Simulation summary

pristine TiN(100), surface Ti atom (bonded to 5 N, and to Cl of the adsorbate; 0.1 Å below the adsorbate-free surface's top heavy atom) beside the adsorbed product of the step AlMe2Cl → AlMeCl* + Me*, coverage 0.86 per nm²
functional: RPBE ΔSCF on r2SCAN+rVV10 geometries
remark: its lab check passed, but had no case like this; the program warned about the relaxation's electronic state; its calibration, in a metal, may not carry over; the product may have lower forms
BE(Ti 2p3/2) relative to the Fermi edge with single-line experimental calibration: 454.87 eV

TiN(111)/m-HfO$_2$(001)/TiN(111) stack, Ti atom (bonded to 3 N at 2.00 to 2.14 Å and 3 O at 2.03 to 2.17 Å; bonded to the added O; in the electrode's outer plane) at interstitial O (0.9 Å outside the electrode's outer plane) in a stack
functional: LAK ΔSCF on r2SCAN geometries
remark: atoms' shifts narrowly missed their lab check; one small model of the interface
Ti 2p3/2 CEBE (zero at E$_F$, scale calibrated to one measured line): 454.88 eV
Ti 2p core-electron binding energy (CEBE) minus its mean inside the electrode without the defect: -0.20 eV

clean Ti(0001), surface Ti atom (bonded to H and 9 Ti, and to 2 O of the adsorbate; 0.1 Å above the adsorbate-free surface's top heavy atom) beside reacted hexafluoroacetylacetone (enol) (split into C5HF4O2 (on Ti), 2 × F (on Ti) and H (on Ti)), coverage 0.84 per nm²
functional: PBEsol ΔSCF on r2SCAN+rVV10 geometries
remark: its lab check passed, but had no case like this; other products may be lower
BE(Ti 2p3/2) relative to the Fermi edge with single-line experimental calibration: 454.05 eV
Ti 2p3/2 chemical shift referenced to the substrate's own Ti 2p3/2 line: 0.32 eV